Calculations on Janus monolayer SnGeS2 of SnS type with Ge–S in the top sublayer and Sn–S in the bottom sublayer (uniform P reversal with clamped lattice, s the all-atom path length) with r2SCAN+rVV10 (remark: not checked against measurements) yield an armchair component of the metal polar displacement at path length s = 1.49 Å of -0.31 angstrom, an armchair component of the metal polar displacement at path length s = 1.72 Å of -0.47 angstrom and an armchair component of the metal polar displacement at path length s = 1.95 Å of -0.58 angstrom.